| crystal | case | method | remark | ¹⁷O NMR quadrupolar coupling parameter C_Q [MHz] |
|---|---|---|---|---|
| InGaZnO4 (amorphous, quench rate = 3 K/ps) | O atom (bonded to 1 Ga and 2 Zn at 1.84 to 1.91 Å), quenched, defect-free, sample ID 4 | LAK on r²SCAN geometries | such values missed their lab check; a learned potential made the glass | 5.39 |